PBE0-D3(BJ)//ωB97X-D3(BJ) run on intermediate in the gas-phase ligand-exchange reaction Ta(CH3)2Br3 + Al(CH3)3 → Ta(CH3)3Br2 + Al(CH3)2Br, in the singlet state, with the new bonds and those yet to be cleaved (remark: not checked against measurements) finished: ΔH_298 with respect to the isolated reactants = -33.8 kJ mol⁻¹
r2SCAN-D4//ωB97X-D3(BJ) run on pre-reactive complex for the protonolysis reaction Ta(CH3O)Br4 + CH3OH → Ta(CH3O)2Br3 + HBr in the gas phase, singlet state (remark: not checked against measurements) finished: ΔH_298 with respect to the isolated reactants = -86.7 kJ mol⁻¹
PBE0-D3(BJ)//ωB97X-D3(BJ) run on the reactant complex of the gas-phase ligand exchange TaH(CH3O)4 + AlH3 → TaH2(CH3O)3 + AlH2(CH3O), singlet (remark: not checked against measurements) finished: ΔH_298 with respect to the isolated reactants = -140.5 kJ mol⁻¹
PBE0-D3(BJ)//ωB97X-D3(BJ) run on pre-reactive complex for the protonolysis reaction TaBr5 + CH3SH → Ta(CH3S)Br4 + HBr in the gas phase, singlet state (remark: not checked against measurements) finished: ΔH_298 with respect to the isolated reactants = -76.1 kJ mol⁻¹